First-principles data

Q: What does HSE03 give for tetragonal YGe2TaO8 in #119 (+1.5% uniaxial strain along [001])?
A: The theoretical band-gap energy is 4.96 eV.

Task: estimate the HSE result for cubic MoMnAs in #216 (remark: doubtful: so small a gap may close between the k-points).
Answer: theoretical band-gap energy 0.05 eV

Q: What does HSE give for Ba4Zn2N2AsP in Pm?
A: The theoretical band-gap energy is 1.41 eV.

Q: What does HSE give for tetragonal Li2MnSnSe4 in #82 (+3% biaxial strain in the (110) plane, other dimensions held)?
A: The theoretical band-gap energy is 2.42 eV.
Measurements on unstrained Li2MnSnSe4 (orthorhombic) find a band gap of 2.03 eV.

Task: estimate the GW (G0W0@r2SCAN) result for monoclinic ordered InGeTe0.75S0.25 in #6.
Answer: theoretical band-gap energy 0.59 eV

Task: estimate the r²SCAN result for TiN in P63/mmc.
Answer: theoretical band-gap energy 0.00 eV
In experiments on TiN (phase not stated), the band gap is 0 eV (metallic, no gap).

Q: What does HSE06+D3(BJ) give for trigonal C6H10O3 in #145?
A: The theoretical band-gap energy is 6.39 eV.

Q: What does HSE give for monoclinic ordered Zr0.5Ti1.5Pt2InSb in #5 (on the lattice of ZrTi3Ni4In2Sb2)?
A: The theoretical band-gap energy is 1.48 eV.